Computed values

adsorbate-free Mo(110) paired with hydroxylated monoclinic-phase ZrO2(-111) bearing 4.5 bridging OH per square nanometre, initial uptake of MoCl5 after the inhibitor acetylacetone (enol) (100 Pa; a full layer wherever it stays), under 10 Pa of precursor
functional: transition-state theory on optB88-vdW//r²SCAN+rVV10 (no better than guessing on published processes)
remark: r2SCAN+rVV10 missed its lab check on sticking probabilities; first steps on ideal surfaces, not a film's selectivity; the limits are for a further step that takes 1 s or no time; this approach missed its lab check on selectivity; uptake on Mo(110) is rough; uptake on ZrO2 may be too high
lower bound on the uptake rate on Mo(110) relative to that on ZrO2 at 250 °C, as log10: 4.8
lower bound on the uptake rate on Mo(110) relative to that on ZrO2 at 400 °C, as log10: 0.6
lower bound on the uptake rate on Mo(110) relative to that on ZrO2 at 550 °C, as log10: -2.0
log10(uptake rate on Mo(110) / uptake rate on ZrO2) at 250 °C, upper limit: 17.8
log10(uptake rate on Mo(110) / uptake rate on ZrO2) at 400 °C, upper limit: 13.1
log10(uptake rate on Mo(110) / uptake rate on ZrO2) at 550 °C, upper limit: 10.6